First-principles data

tetragonal V7Co in I4/mmm, No. 139 by hybrid DFT (HSE06) (remark: doubtful: it includes the strain energy of another functional's geometry) => E_f -0.03 eV/atom